Simulation summary

rVV10 predicts that CoNi<sub>2</sub>Cu<sub>3</sub>Sn<sub>6</sub> (space group R-3) (remark: doubtful: it includes the strain energy of another functional's geometry) has a NiCuSn<sub>2</sub>–CoCuSn<sub>2</sub> mixing energy (P-3m1 endmembers as reference) of 1.564 meV atom⁻¹.